CaTaGe [P4/nmm, tetragonal]; r²SCAN; formation energy from the elements: -0.5 eV atom⁻¹
K2HfH6 [P-62m, hexagonal], under biaxial strain of +1% in the (0001) plane; PET-MAD-S 1.6 (machine-learned potential); cell volume per atom: 13 Å3/atom